compound & symmetry & case & theory & remark & result \\
\hline
TiSnSe2Te2 & P2/m & - & HSE06+D3(BJ) & - & density of states within about 0.2 eV of the Fermi energy 0.231 states/eV per atom \\
Si5C & P2/m & neutral carbon vacancy (V_C), supercell of 48 atoms, under silicon-rich conditions & r2SCAN meta-GGA & - & defect formation energy 2.8 eV \\
Sr3V2O8 & R-3m & aluminum atom occupying a vanadium lattice site (Al_V), dopant: Al, 25% & PBEsol+U & doubtful: the cell's symmetry or starting geometry may have kept it from a lower structure & maximum site-projected spin moment 0.402 μB \\
CsHO & Pnma & (100) surface, 8.8 Å film & HISS+SOC & doubtful: it includes the strain energy of another functional's geometry & surface energy per unit area 0.2 J m⁻² \\
V2Fe & P-3m1 & - & DFT-LDA & doubtful: it includes the strain energy of another functional's geometry & E_form -0.2 eV per atom \\
Ni5Co3Cu3 & Cm & - & HSE06 hybrid DFT & - & density of states within about 0.4 eV of the Fermi energy 0.274 states/eV per atom; degree of spin polarisation around EF -23.62 %; maximum site-projected spin moment 2.209 μB \\
Mg3ZnAg2F10 & Cm & - & r2SCAN meta-GGA & doubtful & directionally averaged hole effective mass (harmonic mean) 4.172 m_0 \\
Rb2PdSe2(100) surface & Immm & 7.6-Å-thick slab & HSE06 hybrid DFT & doubtful: it includes the strain energy of another functional's geometry & surface energy per unit area 0.6 J m⁻² \\
TiTa4NbC6 & P3m1 & neutral Ta vacancy (site 3 of 4), 48-atom cell & DFT-LDA & - & density of states within about 0.4 eV of the Fermi energy 0.306 states/eV per atom \\
Mg6Ir2Rh & - & (0001)-oriented film, approximately 8 Å thick, indexed in the ordered unit cell, with Hg on the outermost Mg sites & optB88-vdW & - & work function φ 4.4 eV \\
HgZnS2(11-20) surface & R3m & 7.9-Å-thick slab & DFT-LDA & - & calculated lowest direct band-gap energy E_dir 1.579 eV \\
SrBi2TiO6 & R3 & - & r2SCAN meta-GGA & - & E_form -2.2 eV per atom \\
Al2BP2As(11-20) surface & P3m1 & 7.4-Å-thick slab & r2SCAN meta-GGA & - & surface energy per unit area 0.9 J m⁻² \\
Cs2TlVSe4(001) surface & I-42m & 11.5-Å-thick slab & DFT (PBEsol) & - & electron affinity χ 4.1 eV \\
HfCo5 & F-43m & rhodium atom occupying a cobalt lattice site (Rh_Co) (16-fold site), substituted fraction x = 1/20 & vdW-DF & doubtful: it includes the strain energy of another functional's geometry & substitutional energy -0.6 eV \\
Ga3NPAs & P3m1 & neutral As interstitial, 36-atom cell, from the pure elements & DFT-LDA & doubtful: it includes the strain energy of another functional's geometry & defect formation energy -0.4 eV \\